{"compound": "OH-terminated α-cristobalite SiO2(101) bearing 4.9 single Si–OH groups per square nanometer", "system": "O atom (in C2H7HfO3Zn; bonded to Zn and Hf; accepting an H bond from O) of the adsorbed product of the step Hf-O-H* + ZnEt2 → Hf-O-ZnEt* + C2H6 (earlier: HfCl4 binds at O-H and loses Cl as HCl, then H2O replaces the grafted group's Cl with OH, releasing HCl (three times)), at a coverage of 0.61/nm²", "method": "r²SCAN ΔSCF on r²SCAN+rVV10 geometries", "remark": "its lab check passed, but had no case like this; the product may have lower forms", "O 1s XPS binding energy referred to the vacuum level of the surface before adsorption and calibrated to a single measured peak [eV]": 535.94, "oxygen 1s core-electron binding energy shift (ΔCEBE) from the same level in the substrate [eV]": -2.03, "O 1s CLS in the initial-state approximation, relative to the substrate peak [eV]": -0.98, "final-state contribution to the O 1s core-level shift relative to the substrate peak [eV]": -1.05}
{"compound": "a-InGaZnO4 (cooling rate 3 K/ps)", "system": "Ga atom (bonded to 4 O; 3.39 Å from the defect) at interstitial H (charge -1; as H on metal; nearest metals Zn at 1.8 Å, In at 2.0 Å, Zn at 2.1 Å, Ga at 3.1 Å and Ga at 3.4 Å)", "method": "HSE06 on r²SCAN geometries", "remark": "such values missed their lab check; a learned potential made the glass; usually not the lowest form at this charge; includes a lasting rearrangement of the glass", "gallium-71 quadrupolar coupling C_Q [MHz]": -16.8}
{"compound": "hydroxylated monoclinic HfO2(-111), with 2.3 terminal OH and 2.3 bridging OH per nm²", "system": "Mg atom (bonded to 6 C, and to 2 O of the surface) of intact adsorbed MgCp2, coverage 0.76 per nm²", "method": "r²SCAN ΔSCF on r²SCAN+rVV10 geometries", "remark": "not checked against measurements; partly dissociated, with a bond stretched by over 18%", "core-level Mg 2p3/2 binding-energy shift (relative to Mg bonded to 10 C in gaseous MgCp2) [eV]": -1.26, "initial-state part of the Mg 2p3/2 shift (relative to Mg bonded to 10 C in gaseous MgCp2) [eV]": -0.21, "final-state (screening) part of the Mg 2p3/2 shift (relative to Mg bonded to 10 C in gaseous MgCp2) [eV]": -1.05}
{"compound": "Br/Si(001)-(2×1), Br-covered everywhere but the reaction site", "system": "reaction SiH2Cl2(g) → SiHCl2* + H* (dissociative adsorption) at the two atoms of one dimer (bare Si and bare Si), 2.36 nm² slab cell", "method": "transition-state theory on HSE06-D3(BJ)//r²SCAN+rVV10", "remark": "r2SCAN+rVV10 missed its lab check on barriers", "base-10 logarithm of the per-site rate (s⁻¹, per free site) of barrier crossing from the gas at 1 Torr and 400 °C": 3.8, "base-10 logarithm of the per-site rate (s⁻¹, per free site) of barrier crossing from the gas at 1 Torr and 600 °C": 3.2, "base-10 logarithm of the per-site rate (s⁻¹, per free site) of barrier crossing from the gas at 1 Torr and 800 °C": 2.9, "base-10 logarithm of the per-site rate (s⁻¹, per free site) of barrier crossing from the gas at 1 Torr and 1000 °C": 2.7, "base-10 logarithm of the rate constant (s⁻¹) at 400 °C, with the adsorbed state as the initial state": 9.4, "base-10 logarithm of the rate constant (s⁻¹) at 600 °C, with the adsorbed state as the initial state": 10.0}
{"compound": "step from cyclo[C(CH2)CCCCHCH]* and O* (initial state) to cyclo[C(CH)CCCCHCH]* and OH* (final state) on the Ru(10-15) facet", "method": "harmonic transition-state theory on optB88-vdW//rev-vdW-DF2", "remark": "the same calculation in rev-vdW-DF2 missed its lab check on barriers", "lg(k_f/s⁻¹) at 200 °C, site-normalised, unit coverages": -1.9, "lg(k_f/s⁻¹) at 300 °C, site-normalised, unit coverages": 0.7, "lg(k_f/s⁻¹) at 400 °C, site-normalised, unit coverages": 2.6, "log10 k_b (s⁻¹ per site, unit coverages) at 300 °C": 4.8}